First-principles data

Nb8V2Re4O7 (P4/mmm) by Meep, on r2SCAN -> wire-grid extinction ratio at 365 nm 34.1 dB, wire-grid transmittance at 365 nm 64 %
W2Re4CN (P-6m2), gap: HSE06, wavelength: 365, period: 100, width: 30, height: 150 by Meep, on PBEsol -> wire-grid extinction ratio at 365 nm 53.3 dB, wire-grid transmittance at 365 nm 57 %
Zr6RuAl2 (P-62m) by Meep, on r2SCAN -> wire-grid extinction ratio at 365 nm 31.0 dB, wire-grid transmittance at 365 nm 66 %
Y3Ta3OsIr4PtSb6 (P-62m) by Meep, on r2SCAN -> wire-grid extinction ratio at 365 nm 42.1 dB, wire-grid transmittance at 365 nm 62 %
NiPd3O6 (R3) by Meep, on r2SCAN+U with the gap of HSE06 -> wire-grid extinction ratio at 365 nm 35.5 dB, wire-grid transmittance at 365 nm 63 %
Mo3Al2Ge4 (C2) by Meep, on r2SCAN -> wire-grid extinction ratio at 365 nm 56.3 dB, wire-grid transmittance at 365 nm 59 %
V2O (P4_2/mnm) by Meep, on r2SCAN -> wire-grid extinction ratio at 365 nm 33.5 dB, wire-grid transmittance at 365 nm 66 %
Zr2AlN (P6_3/mmc) by Meep, on r2SCAN -> wire-grid extinction ratio at 365 nm 25.0 dB, wire-grid transmittance at 365 nm 66 %
Ag2Pb2Te2S (R-3m) by Meep, on r2SCAN+rVV10 with the gap of HSE06 -> wire-grid extinction ratio at 365 nm 39.9 dB, wire-grid transmittance at 365 nm 64 %
Zr6Re2Os (Cmcm), gap: HSE06, wavelength: 365, period: 100, width: 30, height: 170 by Meep, on r2SCAN -> wire-grid extinction ratio at 365 nm 46.1 dB, wire-grid transmittance at 365 nm 61 %
TaW2GeSi5 (C2) by Meep, on r2SCAN (remark: a lower bound) -> wire-grid extinction ratio at 365 nm 67.6 dB
YMgGe (P-62m) by Meep, on r2SCAN -> wire-grid extinction ratio at 365 nm 33.2 dB, wire-grid transmittance at 365 nm 66 %
Mo2Os2N (P6_3/mmc) by Meep, on r2SCAN -> wire-grid extinction ratio at 365 nm 46.6 dB, wire-grid transmittance at 365 nm 60 %
bismuth oxytelluride (I4/mmm) by Meep, on r2SCAN with the gap of HSE06 -> wire-grid extinction ratio at 365 nm 45.9 dB, wire-grid transmittance at 365 nm 60 %
C40 niobium digermanide by Meep, on r2SCAN -> wire-grid extinction ratio at 365 nm 41.1 dB, wire-grid transmittance at 365 nm 63 %
LiNi2O4 (P4_332), gap: own, wavelength: 365, period: 100, width: 30, height: 150 by Meep, on r2SCAN+U -> wire-grid extinction ratio at 365 nm 25.6 dB, wire-grid transmittance at 365 nm 66 %
TiMo3N4 (Fmm2) by Meep, on r2SCAN (remark: a lower bound) -> wire-grid extinction ratio at 365 nm 67.6 dB
Ta2Os3IrZn2 (P-4m2) by Meep, on r2SCAN -> wire-grid extinction ratio at 365 nm 48.8 dB, wire-grid transmittance at 365 nm 57 %
Ag8Os13Te26 (C2/m), gap: HSE06, wavelength: 365, period: 100, width: 30, height: 150 by Meep, on r2SCAN+rVV10 -> wire-grid extinction ratio at 365 nm 40.5 dB, wire-grid transmittance at 365 nm 62 %
SrRu2O6 (P-31m) by Meep, on r2SCAN with the gap of HSE06 -> wire-grid extinction ratio at 365 nm 14.4 dB, wire-grid transmittance at 365 nm 62 %
ScHfIrPtSb2 (R3m), gap: G0W0, wavelength: 365, period: 100, width: 30, height: 150 by Meep, on r2SCAN with the gap of G₀W₀@r2SCAN -> wire-grid extinction ratio at 365 nm 45.5 dB, wire-grid transmittance at 365 nm 61 %
Ti3W2ReSi12 (C222) by Meep, on r2SCAN (remark: a lower bound) -> wire-grid extinction ratio at 365 nm 67.6 dB
Mn2CrO6 (P42/mnm) by Meep, on r2SCAN+U with the gap of HSE06 -> wire-grid extinction ratio at 365 nm 14.0 dB, wire-grid transmittance at 365 nm 75 %
SrTcO3 (Pm-3m), gap: own, wavelength: 365, period: 100, width: 30, height: 150 by Meep, on r2SCAN -> wire-grid extinction ratio at 365 nm 3.4 dB, wire-grid transmittance at 365 nm 83 %
Hf4Ni4Ga2SbAs (Pm) by Meep, on r2SCAN -> wire-grid extinction ratio at 365 nm 28.7 dB, wire-grid transmittance at 365 nm 65 %
3R-molybdenum disulphide (R3m), gap: G0W0, wavelength: 365, period: 100, width: 30, height: 150 by Meep, on r2SCAN with the gap of G₀W₀@r2SCAN -> wire-grid extinction ratio at 365 nm 50.3 dB, wire-grid transmittance at 365 nm 59 %
perovskite-type YRh3B (Pm-3m) by Meep, on r2SCAN+rVV10 -> wire-grid extinction ratio at 365 nm 25.7 dB, wire-grid transmittance at 365 nm 66 %
Mn7IrO16 (Cmmm), gap: HSE06, wavelength: 365, period: 100, width: 30, height: 150 by Meep, on r2SCAN+U -> wire-grid extinction ratio at 365 nm 23.3 dB, wire-grid transmittance at 365 nm 68 %
TaRuBi (F-43m) by Meep, on r2SCAN with the gap of HSE06 -> wire-grid extinction ratio at 365 nm 45.3 dB, wire-grid transmittance at 365 nm 61 %
HfZrPt2Ge2 (P-4m2) by Meep, on r2SCAN with the gap of HSE06 -> wire-grid extinction ratio at 365 nm 48.9 dB, wire-grid transmittance at 365 nm 58 %
La6Ga24Sb29 (P-3m1), gap: HSE06, wavelength: 365, period: 100, width: 30, height: 150 by Meep, on r2SCAN -> wire-grid extinction ratio at 365 nm 45.2 dB, wire-grid transmittance at 365 nm 60 %
Ta4Ge3As5 (P-42m), gap: HSE06, wavelength: 365, period: 100, width: 30, height: 150 by Meep, on PBEsol -> wire-grid extinction ratio at 365 nm 49.8 dB, wire-grid transmittance at 365 nm 59 %